Calculated properties

Nb3C2 [C2/m, #12] was studied in r²SCAN, where its average Nb-site bond length (4 nearest neighbors) equals 2.199 Å.